{"compound": "a-InGaZnO₄ cooled at a rate of 3 × 10¹² K/s", "system": "O atom (bonded to 1 In, 1 Ga and 2 Zn; to 2 Ga and 2 Zn without the defect; 3.01 Å from the defect) at interstitial H (charge -1; as a hydroxyl; nearest metals Ga at 2.3 Å, Zn at 2.5 Å, Zn at 2.6 Å, In at 3.0 Å and Zn at 3.1 Å)", "method": "r²SCAN", "remark": "such values missed their lab check; a learned potential made the glass; it may ionize in a larger cell; metals trap two of the electrons, and in HSE06 such forms are almost never as stable as charge +1", "quadrupole coupling C_Q of ¹⁷O [MHz]": -2.23, "field-gradient asymmetry η": 0.82}